WN (space group Pm-3m, #221), Be dopant on a W site (Be(W)) / r²SCAN / QTAIM atomic charge q(Be): 1.66 e / local magnetic moment on Be: 0 μB / relaxation volume: -3.6 Å3 / d_min(Be-N): 1.73 angstrom
Ti2CN (space group I4_1/amd, #141), Be diffusing by the vacancy mechanism, ordered alloy, substitutional on the Ti site, paired with a Ti vacancy / r²SCAN / Bader charge on Be at the saddle point: 1.69 e / local magnetic moment on Be in the transition state: 0 μB / defect relaxation volume in the saddle-point configuration: 1.9 Å3 / minimum Be-N distance at the transition state: 1.70 angstrom / minimum Be-C distance at the transition state: 1.86 angstrom